DFT results

Calculations on molybdenum vacancy in amorphous Mo₂C (site average) with r²SCAN (remark: not checked against measurements; a learned potential made the glass; sites were chosen for an easy hop of the host's atom) yield a vacancy migration barrier via a neighboring Mo atom of 0.87 eV.